Computed values

[vdW-DF2] Mg₂Al₂Te₄Se in P3̄m1 (remark: without LO-TO splitting): highest optical phonon frequency at Γ = 369 cm⁻¹
[DFT (PBEsol)] NbIr₂ in I4₁/amd: volumetric mass density = 16.80 g cm⁻³, ⟨dNN⟩ = 2.701 Å, mean nearest-neighbour (NN) distance of iridium for a coordination number of 6 = 2.555 Å
[DFT (PBEsol)] BeCdZn₂Te₄ in R3m: volume per atom = 27.9 Å³ per atom
[mBJ] ordered Zn₀.₅Hg₀.₅SiO₃ in R3: hole conductivity effective mass (directional harmonic mean) = 2.019 m_0